Calculated properties

Within r²SCAN on HSE06 geometries, N incorporated on the O sublattice complexed with F incorporated on the O sublattice in ordered Hf₀.₅Zr₀.₅O₂ (Pc, monoclinic) (polar orthorhombic phase, Hf and Zr in alternate (001) planes, charge +1, spin 1/2, on the O site with 1 Hf and 2 Zr at a mean 2.11 Å and the O site with 2 Hf and 1 Zr at a mean 2.11 Å, about C1 symmetry, nucleus: F with 2 Zr at 2.14 to 2.29 Å and 1 Hf at 2.31 Å, part of the defect, 2.85 Å from the atom with the most spin) (remark: this charge is never the stable one) is found to have a net unpaired spin inside the atomic Voronoi polyhedron of -0.002 electrons.

Within r²SCAN, Mg incorporated on the Si sublattice complexed with B incorporated on the C sublattice in 4H-SiC (on the quasi-cubic site of C and the quasi-cubic site of Si, net spin 1 μB at charge -2 and 0 μB at charge -3) (remark: the pair isn't bound at some charges; one charge would lose its carrier to a band; such energies were too low in their lab check) is found to have an optical ionization energy (vertical) for electron detrapping from charge -3 of 0.27 eV and a vertical PL energy, valence band hole captured by the defect at q = -3 of 2.34 eV.

Within HSE06-D3(BJ)//r²SCAN+rVV10, the etch step CCl4(g) → CCl3 (on 2 Ga) + Cl (on 1 Ga), where the CCl3 is held only through its Cl, with no bond from its C to the surface (CCl4 breaking its C-Cl bond) on clean (101̄0) facet of GaN (computational cell spanning 0.99 nm² in the surface plane) (remark: not checked against measurements; a structure isn't fully relaxed; the path was followed in a higher electronic state) is found to have a barrier height ΔE‡ above the adsorbed pre-reaction complex of 0.69 eV, a transition state energy ETS referenced to the free reactants of -0.17 eV and an effective activation energy Ea,eff (greatest rise from any state to any later state) of 0.69 eV.

Within r²SCAN, Ge incorporated on the Zn sublattice in zinc-blende ZnSe (lowest-energy structure taken separately for each charge) (remark: not checked against measurements) is found to have a relaxation volume (charge state +2, electron reservoir at the VBM) of 12.4 Å3, a V_rel (q = +2, EF = CBM) of 33.4 Å3, a formation energy shift per percent of tensile biaxial (001) strain, q = +2, at EF = EV of -42 meV/% and a strain derivative of the defect formation energy under uniaxial tension along [110], charge state +2, Fermi level at the VBM of -21 meV/%.

BCl(CH₃)₂ + HCl → BCl₂CH₃ + CH₄ (gas-phase protonolysis) was studied in CCSD(T)//ωB97X-D3(BJ), where its 298 K reaction enthalpy equals -77.1 kJ mol⁻¹.

Ge(110) with top-site H termination (one H per top Ge atom) and 0.7 Br per nm² substituted for H (simulation cell with a 1.36 nm² cross-section parallel to the surface) was studied in r²SCAN+rVV10, where its avg. Bader partial charge, added Br on 1 Ge equals -0.49 e and its d(Br-Ge), mean for added Br bonded to 1 Ge equals 2.362 Å.

An O atom (bonded to 2 In and 1 Ga at 1.90 to 2.10 Å) in amorphous oxide of In and Ga in the atomic ratio 3:1 (no defects, quench #6) was studied in r²SCAN (remark: such values missed their lab check; a learned potential made the glass), where its ¹⁷O C_Q equals 5.29 MHz and its electric-field-gradient (EFG) asymmetry η equals 0.38.

the metathesis reaction Ir(CH₃)F₅ + Al(CH₃)₃ → Ir(CH₃)₂F₄ + Al(CH₃)₂F in the gas phase was studied in ωB97X-D3(BJ), where its Ir-C bond length in the first product (bond formed by the reaction) equals 2.04 Å, its Mayer's bond order for the new iridium-carbon bond in the first-listed product equals 0.91, its charge on Ir in the first product from Hirshfeld population analysis equals 0.60 e, its Al-F distance (new bond, second product) equals 1.67 Å, its MBO of the newly formed Al–F bond in product 2 equals 1.06 and its Hirshfeld charge of the aluminum atom in the second product equals 0.65 e.

Within PBE0-D3(BJ)//ωB97X-D3(BJ), the gas-phase ion-pair formation e⁻ + Hf(CF3)(NMe2)3 → Hf(NMe2)3⁺ + CF3⁻ + e⁻ (remark: not checked against measurements) is found to have a thermochemical onset at 0 K of 7.30 eV.

the CoSi₂(001)/Pca2_1-Hf₀.₅Zr₀.₅O₂(001)/CoSi₂(001) junction in short circuit with Si termination of both electrodes (8 cation planes thick, ordered alloy, fluorite-type CoSi2 strained to fit the film, abrupt single-domain model, polarization counted from cubic fluorite, with 1 O added for each outermost cation at its top interface, polarized away from the top interface, at the interface that the polarization points toward) was studied in r²SCAN+rVV10 (remark: not checked against measurements; the electrode is strained by up to 5.1%), where its O(film)–Si(electrode) contacts per unit interface area equals 7.6 per nm², its minimum d(O–Si) across the interface (film O, electrode Si) equals 1.73 Å, its average O(film)–Si(electrode) bond length equals 1.73 Å, its Hf(film)–Si(electrode) contacts per unit interface area equals 15.1 per nm², its minimum d(Hf–Si) across the interface (film Hf, electrode Si) equals 2.82 Å and its average Hf(film)–Si(electrode) bond length equals 2.96 Å.

(V_As + Cl) near the interface of cation-terminated In₀.₅Ga₀.₅As(001) with overlying Al₂O₃ (distance into In₀.₅Ga₀.₅As from interface 1: 2.0 Å (upper cation-terminated (001) face of In₀.₅Ga₀.₅As, Al₂O₃ overlayer)) was studied in TASK (remark: one site in one model; one charge is only metastable; the same calculation in HSE06 missed its lab check), where its Et − Ev (+2/+1), In₀.₅Ga₀.₅As equals 0.87 eV.

Within r²SCAN+rVV10, TiO₂ in the rutile structure with Si occupying 3 of the Ti sites in 8 formula units (one quasi-random cell, stress-free, space group P-1, the ideal rutile cell's axes a ≤ b) (remark: this method missed its lab check; functionals give different space groups; undoped rutile TiO2 comes out much too soft) is found to have a relative contribution of the soft mode to the lattice dielectric constant along c of 0.13.

Pb incorporated on the Ga sublattice in cubic ordered Ga₀.₈₇₅Al₀.₁₂₅As (F4̄3m, cubic) (chemically ordered alloy, 4a site, 4 As neighbors, mean bond length 2.46 Å) was studied in r²SCAN, where its number of unpaired electrons (q = +1) equals 0.0, its number of unpaired electrons (q = 0) equals 1 and its Pb site-projected magnetic moment inside the PAW augmentation sphere, defect charge 0 equals 0.09 Bohr magnetons.

Within ωB97M-V/SMD//B3LYP-D4 with no outer waters and a literature proton hydration energy, aqueous [WO₂F₃(OH)]²⁻ + e⁻ → [WO₂F₃(OH)]³⁻ (remark: this method missed its lab check; the method's mean absolute error on like measurements is 0.49 V) is found to have a standard potential E° vs. SHE of -1.96 V.

Ga interstitial in a-WO₃ (net charge +3, mean of the cells) was studied in DD-PBE0 on r²SCAN geometries (remark: not checked against measurements; a learned potential made the glass; a saddle is unconfirmed; a lower path may be missing), where its overall barrier to travel 10 Å from the most stable position equals 2.51 eV.

Within r²SCAN, a Zn atom (bonded to 4 O; 3.69 Å from the defect) at interstitial H (charge +1; as a hydroxyl; nearest metals Zn at 2.4 Å, Zn at 2.5 Å, Zn at 2.6 Å, Zn at 2.6 Å and Ga at 2.8 Å) in amorphous oxide of Ga and Zn in the atomic ratio 1:5 (remark: such values missed their lab check; a learned potential made the glass) is found to have a ⁶⁷Zn NQCC (C_Q) of 16.8 MHz and an electric-field-gradient (EFG) asymmetry η of 0.39.

Within rev-vdW-DF2, HCOOH* dissociation to HCO* + OH* on Mo(321) with 1.8 acac/nm² preadsorbed (1.67 nm² cell, acac: acetylacetonate) (remark: not checked against measurements; the layer has a lower arrangement that the search missed) is found to have a ΔE of reaction with adsorbates at infinite separation of -1.82 eV.

Within DD-r²SCAN, Mn incorporated on the B sublattice in zinc-blende BAs (overall spin moment 3 μB when the defect charge is +1, 4 μB when it is 0) (remark: may be a broken-symmetry spin state) is found to have an offset ΔQ of the potential energy curve minima for charge states +1 and 0 of 1.21 amu^½ Å and a largest single-atom relaxation between charge states +1 and 0 of 0.05 Å.

Within HSE06 ΔSCF on r²SCAN+rVV10 geometries, an O atom (bonded to 2 Si of the surface; one of 2 alike) of reacted O2 (split into 2 × O (on Si)) on Si0.5Ge0.5(100)-(2×1), with one Cl on each dimer atom (coverage 0.82 per nm²) (remark: one random arrangement of the alloy; other products may be lower) is found to have an O 1s binding energy (referenced to the vacuum level of the adsorbate-free surface, calibrated to one measured line) of 537.10 eV.

The etch step (*O)3Si(OH) + HF(g) + NH3(g) → (*O)3SiF + H2O(g) + NH3(g) (HF replacing OH, with NH3 as the proton's relay) on α-quartz SiO₂(101̄0) with a vicinal silanol density of 7.6 nm⁻² (computational cell spanning 1.31 nm² in the surface plane) was studied in r²SCAN+rVV10 (remark: the saddle covers only a later part of the step), where its difference in outward supercell dipole between the transition state and the starting surface (TS minus surface) equals 0.83 e Å.

Within optB88-vdW//rev-vdW-DF2, Ir(acac)3* -> Ir(acac)2* + acac* on Ir(111), CH₃ precoverage 3.7 per nm² (1.61 nm² cell, acac: acetylacetonate) (remark: the same calculation in rev-vdW-DF2 missed its lab check on clean surfaces' barriers; DFT didn't follow the whole path) is found to have an activation barrier relative to the adsorbed reactant of 1.43 eV.

Within binary-encounter-Bethe (BEB) theory on G0W0 levels//ωB97X-D3(BJ), gaseous LiH (name: lithium hydride) (remark: not checked against measurements) is found to have a σ_ion (total, electron impact, 50 eV) of 3.55 Å², a σ_ion (total, electron impact, 70 eV) of 3.23 Å², a σ_ion (total, electron impact, 100 eV) of 2.79 Å², a σ_ion (total, electron impact, 200 eV) of 1.90 Å², a σ_ion (total, electron impact, 500 eV) of 1.01 Å² and a σ_ion (total, electron impact, 1000 eV) of 0.588 Å².

A vacant In site complexed with Si incorporated on the Ga sublattice in monoclinic indium gallium zinc oxide (InGaZnO₄) (P2/m, monoclinic) (cation-ordered model, 6-fold O-coordinated In site, mean neighbour distance 2.19 Å, spin moment 2 μB at charge 0 and 1 μB at charge -1) was studied in HISS (remark: one charge is never the lowest (negative U); the same atoms are lower as another defect; such values missed their lab check), where its relaxation energy in charge state 0, from the equilibrium geometry of charge state -1 equals 1.27 eV, its electron–phonon coupling strength (Huang–Rhys factor) in charge state 0, from the geometry of charge state -1 equals 39, its effective phonon energy at charge 0, 0/-1 configuration coordinate equals 29 meV, its relaxation energy in charge state -1, from the equilibrium geometry of charge state 0 equals 1.37 eV, its electron–phonon coupling strength (Huang–Rhys factor) in charge state -1, from the geometry of charge state 0 equals 37 and its effective phonon energy at charge -1, 0/-1 configuration coordinate equals 33 meV.

Within HSE06-D3(BJ)//r²SCAN+rVV10, the etch step (*N)SiF3 + HF(g) + H2O(g) → *NH + H2O(g) + SiF4(g) (HF breaking the last Si-N back bond, with H2O as the proton's relay; once the site has reacted with 2 HF; the site also has a dative bond to *NH2) on a-Si₃N₄ with 4.3 NH₂/nm² and 4.3 NH/nm² (attack on the 1.72 Å bond of Si, initially 1.61, 1.61 and 1.63 Å from its three F neighbours and 1.72 and 2.15 Å from its two N neighbours, 1.16 nm² slab cell) (remark: not checked against measurements; one patch of a glass that a learned potential made; one site of one small amorphous model; the surface is metastable, as it has a lower form) is found to have a coadsorption energy E_coads of both reactant molecules (negative = bound) of -1.28 eV.